crystal, symmetry, case, functional, remark, result
CH occupying one Se site in an unsupported 1T-phase SnSe2 monolayer, -, -, HSE06, such values missed their lab check, transition level ε(+/−) measured from the VBM 0.83 eV; transition level ε(+/−) measured down from the CBM 0.69 eV; (+1/-1) charge transition level relative to the vacuum level -5.75 eV
gaseous SiH2(OMe), -, name: dihydrido(methoxo)silicon, G0W0@ωB97X-D3(BJ)//ωB97X-D3(BJ), not checked against measurements, "electron binding energy of occupied level 1, numbered downward from the highest with degenerate levels taken together 8.3 eV; electron binding energy of occupied level 2, numbered downward from the highest with degenerate levels taken together 11.4 eV; electron binding energy of occupied level 3, numbered downward from the highest with degenerate levels taken together 11.8 eV; electron binding energy of occupied level 4, numbered downward from the highest with degenerate levels taken together 12.3 eV; electron binding energy of occupied level 5, numbered downward from the highest with degenerate levels taken together 12.8 eV; electron binding energy of occupied level 6, numbered downward from the highest with degenerate levels taken together 13.0 eV"
rutile GeO2, P42/mnm, "As on Ge's site next to As on Ge's site, charge 0", r2SCAN, such values missed their lab check, "O 1s ΔBE (initial state, defective minus perfect crystal, 2-atom average at 1.3 Å from the defect center) -0.15 eV; O 1s ΔBE (initial state, defective minus perfect crystal, 2-atom average at 2.4 Å from the defect center) 0.29 eV; O 1s ΔBE (initial state, defective minus perfect crystal, 2-atom average at 2.5 Å from the defect center) -0.23 eV; O 1s ΔBE (initial state, defective minus perfect crystal, 2-atom average at 3.1 Å from the defect center) 0.46 eV; O 1s ΔBE (initial state, defective minus perfect crystal, 2-atom average at 3.2 Å from the defect center) -0.16 eV; O 1s ΔBE (initial state, defective minus perfect crystal, 2-atom average at 3.6 Å from the defect center) 0.09 eV"
HfSiO4, I41/amd, "defect pair of titanium replacing hafnium and yttrium replacing hafnium, charge 0, spin 1/2, about C1 symmetry, nucleus: Y with 8 O at 2.20 to 2.43 Å, part of the defect, 2.33 Å from the atom with the most spin", r²SCAN on HSE06 geometries, -, ∫(ρ↑ − ρ↓) dV over the atom's Voronoi cell -0.001 electrons